First-principles data

According to AM05, cubic Mo (#229) has an elastic constant C44 of 110.4 GPa. Experimentally, it has a C44 of 109 GPa (bcc, single crystal).
At the MACE-MPA-0+D3(BJ) (machine-learned potential) level, trigonal Zn4Mg2SSe5 (#156) shows an elastic constant C44 of 17.32 GPa.
At the PBE level, trigonal Ga2InPAs2 (#156) shows an elastic constant C44 of 31.30 GPa, a Poisson's ratio (Hill average) of 0.252, a Vickers hardness (empirical estimate) of 5.290 GPa, a longitudinal speed of sound in a polycrystal of 4.647 km/s, a transverse speed of sound in a polycrystal of 2.677 km/s and an elastic Debye temperature of 304.2 K.
According to PBE, cubic intermetallic MgLiSn (#216) has an elastic constant C44 of 14.79 GPa, a Poisson's ratio (Hill average) of 0.327, a longitudinal speed of sound in a polycrystal of 3.695 km/s, a transverse speed of sound in a polycrystal of 1.875 km/s and an elastic Debye temperature of 222.9 K.
According to PBEsol, NaHgP (P63mc) has an elastic constant C44 of 4.03 GPa and a Poisson's ratio (Hill average) of 0.329.
According to PBEsol, cubic intermetallic Ca3Al (#225) has an elastic constant C44 of 27.14 GPa, a Poisson's ratio (Hill average) of 0.262, a longitudinal speed of sound in a polycrystal of 4.927 km/s, a transverse speed of sound in a polycrystal of 2.800 km/s and an elastic Debye temperature of 298.1 K.
According to SevenNet-l3i5 (machine-learned potential), tetragonal Ge2TiZrO6 (#123) has an elastic constant C44 of 39.79 GPa, a Poisson's ratio (Hill average) of 0.337, a longitudinal speed of sound in a polycrystal of 7.137 km/s, a transverse speed of sound in a polycrystal of 3.540 km/s and an elastic Debye temperature of 505.1 K.
At the SevenNet-0 (machine-learned potential) level, hexagonal HfSiC2 (#186) shows an elastic constant C44 of 45.30 GPa, a Poisson's ratio (Hill average) of 0.341, a longitudinal speed of sound in a polycrystal of 6.181 km/s, a transverse speed of sound in a polycrystal of 3.038 km/s and an elastic Debye temperature of 431.8 K.